Simulation summary

orthorhombic bismuth sulfobromide (space group Pmmn, No. 59)
functional: derived from a calculation of effective masses (r2SCAN on HSE06+D3's structure, without spin-orbit coupling)
⟨mh*⟩ parallel to the layers (r²SCAN): 0.73 mₑ

monoclinic AlGeSe (space group P2/m, No. 10)
functional: derived from a calculation of effective masses (r2SCAN on HSE06+D3's structure, without spin-orbit coupling)
⟨mh*⟩ parallel to the layers (r²SCAN): 0.19 mₑ

rhombohedral lanthanum sulfide iodide (space group R-3m, No. 166)
functional: derived from a calculation of effective masses (r2SCAN on HSE06+D3's structure, without spin-orbit coupling)
⟨mh*⟩ parallel to the layers (r²SCAN): 1.21 mₑ

orthorhombic YSBr (space group Pmmn, No. 59)
functional: derived from a calculation of effective masses (r2SCAN on HSE06+D3's structure, without spin-orbit coupling)
⟨mh*⟩ parallel to the layers (r²SCAN): 0.40 mₑ

orthorhombic YTeCl (space group Pmmn, No. 59)
functional: derived from a calculation of effective masses (r2SCAN on HSE06+D3's structure, without spin-orbit coupling)
⟨mh*⟩ parallel to the layers (r²SCAN): 0.32 mₑ

orthorhombic HfPI (space group Pmmn, No. 59)
functional: derived from a calculation of effective masses (r2SCAN on HSE06+D3's structure, without spin-orbit coupling)
⟨mh*⟩ parallel to the layers (r²SCAN): 0.17 mₑ

HgZnI4 (space group P21/m)
functional: derived from a calculation of effective masses (r2SCAN on HSE06+D3's structure, without spin-orbit coupling)
⟨mh*⟩ parallel to the layers (r²SCAN): 0.89 mₑ